Calculations on rhodium replacing nickel in B2 NiMn (space group Pm$\bar{3}$m) (substituted fraction x = 1/16) with PBEsol yield a substitution energy of -0.1 eV.
With HSE06, we obtain for selenium replacing oxygen in tetragonal spinel GeCu$_2$O$_4$ (substituted fraction x = 1/16) a calculated widest band gap in the vicinity of the Fermi level of 2.131 eV, a calculated energy separation between the highest filled and lowest empty states of 2.131 eV, a total spin moment per cell of 0.000 Bohr magnetons and a maximum site-projected spin moment of 0.759 Bohr magnetons.
With PBEsol+DMFT, we obtain for tin replacing boron in MnB$_2$GeO$_6$ (space group R$\bar{3}$) (substituted fraction x = 1/8) a largest lasting magnetic moment of any d shell in the paramagnetic regime of 4.880 Bohr magnetons and a max. instantaneous d moment of 4.892 Bohr magnetons.
With LDA, we obtain for a neutral tin-site vacancy in cesium rubidium tin oxide (CsRbSn$_2$O$_3$) (space group R$\bar{3}$m) (28-atom supercell, elemental reference states) (remark: doubtful: it includes the strain energy of another functional's geometry) a formation enthalpy of 4.5 eV.
Calculations on the (010) surface plane of molybdenum indium oxide (MoInO$_4$) (space group Cmmm) (t$_{film}$ = 10.2 Å) with PBEsol+DMFT yield a calculated band-gap energy of 0.0 eV.
Calculations on a neutral tellurium-site vacancy in MgCd$_2$S$_2$Te (space group P3m1) (24-atom supercell, elemental reference states) with r2SCAN yield a formation enthalpy of 2.0 eV.
Calculations on neutral interstitial indium in CuIn intermetallic (space group I4/m) (calculated in a cell of 24 atoms) with LDA yield an average DOS within approximately ±0.4 eV of the Fermi level of 0.361 states/eV per atom.
Calculations on the (010) surface plane of ordered Cs$_{0.2}$K$_{0.8}$H (space group C2/m) (t$_{film}$ = 8.1 Å) with HSEsol yield an EA of 0.7 eV.
With PBEsol, we obtain for CoPt4Ni (space group P4/mmm) an average DOS within approximately ±0.2 eV of the Fermi level of 1.234 states/eV per atom, a spin polarization around the Fermi energy of -45.57 % and a maximum site-projected spin moment of 1.997 Bohr magnetons.
Calculations on V$_4$WSn intermetallic (space group Cmmm) with PBEsol yield an average DOS within approximately ±0.4 eV of the Fermi level of 0.934 states/eV per atom and a mixing energy relative to V$_5$Sn and W$_5$Sn in the Cmmm structure of 68.78 meV atom⁻¹.
With BLYP, we obtain for chlorine replacing oxygen in rubidium silver oxide (RbAgO$_2$) (space group Cmcm) (substituted fraction x = 1/16) (remark: doubtful) a calculated widest band gap in the vicinity of the Fermi level of 0.363 eV.
Calculations on ScNaNbVO$_7$ (space group P1) with PBEsol yield an E$_f$ of -2.8 eV/atom.
Calculations on bismuth replacing sulfur (site 3 of 4) in Pt$_4$S$_4$Se$_3$Te (space group Pm) (substituted fraction x = 1/8) with mBEEF yield an average DOS within approximately ±0.4 eV of the Fermi level of 0.239 states/eV per atom.
Calculations on the (110) surface plane of Nb$_2$IrPd intermetallic (space group P4/mmm) (t$_{film}$ = 6.0 Å) with PBEsol yield an average DOS within approximately ±0.2 eV of the Fermi level of 0.886 states/eV per atom.
Calculations on silicon replacing antimony in scandium nickel antimonide (ScNi$_2$Sb) (space group Fm$\bar{3}$m) (substituted fraction x = 1/8) with revTPSS (remark: doubtful: it includes the strain energy of another functional's geometry) yield a substitution energy of -0.4 eV.
Calculations on the (100) surface plane of Pb$_2$OF$_2$ (space group P4$_2$/nmc) (t$_{film}$ = 16.3 Å) with r2SCAN yield an E$_{surf}$ of 0.4 J/m^2.
Calculations on a neutral lithium-site vacancy (site 2 of 2) in lithium thallium aluminum selenide (Li$_2$TlAlSe$_4$) (space group I$\bar{4}$) (calculated in a cell of 32 atoms) with HISS yield a calculated widest band gap in the vicinity of the Fermi level of 1.990 eV, a calculated energy separation between the highest filled and lowest empty states of 0.000 eV, a total spin moment per cell of 1 Bohr magnetons and a maximum site-projected spin moment of 0.166 Bohr magnetons.
With HSE06, we obtain for the (010) surface plane of In$_3$NAsSb (space group Cm) (t$_{film}$ = 8.2 Å) a calculated band-gap energy of 1.2 eV.
With PET-MAD-S 1.6 (machine-learned potential), we obtain for monoclinic Y4TeSSe4 (space group Cm) a Voigt–Reuss–Hill shear modulus of 28.91 GPa, a polycrystalline Young's modulus (Hill) of 70.30 GPa, a Γ-point frequency of the computational cell's topmost phonon branch of 255.0 cm-1, a mixing energy relative to Y$_2$SSe$_2$ and Y$_2$TeSe$_2$ in the C2/m structure of -0.209 meV atom⁻¹, a ν (Hill average) of 0.216 and a longitudinal wave speed c$_L$ in a polycrystal of 4.110 km/s.
Calculations on the (100) surface of Hf2WTiO8 (space group Cmm2) (10.0 Å film) with HSE06 (remark: doubtful) yield an EA of 4.1 eV.
With PBEsol, we obtain for the (010) surface plane of La$_2$RhGa intermetallic (space group P2$_1$/m) (t$_{film}$ = 5.9 Å) an E$_{surf}$ of 1.0 J/m^2.
Calculations on Mg substituting for Na in Na2RuF6 (space group P-31m) (1 in 6) with PBEsol yield an average DOS within approximately ±0.4 eV of the Fermi level of 0.443 states/eV per atom, a spin polarization around the Fermi energy of -96.06 %, a total spin moment per cell of 5 Bohr magnetons and a maximum site-projected spin moment of 1.060 Bohr magnetons.
Calculations on the (001) surface of BaSnBi2 (space group Cmcm) (9.0 Å film) with r2SCAN yield a work function Φ of 4.0 eV.
Calculations on the (11$\bar{2}$0) surface plane of yttrium silver sulfide (YAgS$_2$) (space group P3m1) (t$_{film}$ = 8.0 Å) with HSE06 yield a calculated band-gap energy of 3.4 eV.
With r2SCAN, we obtain for a neutral Se interstitial in Cd3Zn3S4Se2 (space group P1) (36-atom cell, from the pure elements) a formation enthalpy of 1.7 eV.
With HISS, we obtain for the (010) surface of Ta2Co3Cu3 (space group Cm) (3.6 Å film) (remark: doubtful: it includes the strain energy of another functional's geometry) an E$_{surf}$ of 1.5 J/m^2.
Calculations on a neutral platinum-site vacancy (site 3 of 3) in platinum nickel germanide (Pt$_5$NiGe$_4$) (space group Amm2) (calculated in a cell of 30 atoms) with r2SCAN yield an average displacement of first-nearest-neighbor atoms away from the defect site of -0.065 Å and a maximum displacement of a host atom from its unrelaxed position of 0.251 Å.
Calculations on calcium replacing barium in barium niobium oxide (Ba$_3$Nb$_4$O$_{12}$) (space group Im$\bar{3}$m) (substituted fraction x = 1/6) with PBEsol (remark: doubtful) yield an average DOS within approximately ±0.4 eV of the Fermi level of 0.170 states/eV per atom.
With PBEsol, we obtain for ordered RbCl$_{0.8}$I$_{0.2}$ (space group C2/m) (remark: without LO-TO splitting) a highest phonon wavenumber at q = 0 (without LO–TO splitting) of 136 cm-1.
With PBEsol, we obtain for Rb$_2$Li$_4$SbBi (space group Pmm2) a cell length a of 4.807 Å, a b lattice parameter of 7.303 Å and a unit cell dimension c of 6.729 Å.
With HSE06, we obtain for UReB3 (space group P63/mmc) an average DOS within approximately ±0.4 eV of the Fermi level of 0.359 states/eV per atom.
Calculations on neutral antisite strontium on the calcium sublattice in strontium calcium silicide (SrCaSi) (space group P31m) (calculated in a cell of 27 atoms) with B1WC (remark: doubtful) yield a calculated widest band gap in the vicinity of the Fermi level of 0.300 eV and a calculated energy separation between the highest filled and lowest empty states of 0.300 eV.